formula  case  theory  remark  result
interstitial O near the interface of orthorhombic Hf0.5Zr0.5O2(100) on amorphous SiO2  1.3 Å into the amorphous SiO2 from interface 1, bonded to 1 O + 1 Si at charge 0, bonded to 1 Hf + 1 Si at charge -2  HISS  one site in one model; the same calculation in HSE06 missed its lab check  CTL (0/-2) relative to the o-Hf0.5Zr0.5O2 VBM 2.82 eV
near-interface O vacancy complexed with 2 H atoms at o-Hf0.5Zr0.5O2(100)/a-Al2O3  0.0 Å deep in a-Al2O3, measured from interface 1  r2SCAN  one site in one model; one charge is only metastable; the glass itself may hold the carrier; the same calculation in HSE06 missed its lab check  CTL (0/-1) relative to the o-Hf0.5Zr0.5O2 VBM 4.49 eV; CTL (0/-2) relative to the o-Hf0.5Zr0.5O2 VBM 4.46 eV